WC gives Cs3RbCa2H8 (space group Amm2) (remark: doubtful: it includes the strain energy of another functional's geometry) an energy of mixing from Cs2CaH4 and Rb2CaH4 in the I4/mmm structure of 1.998 meV/atom.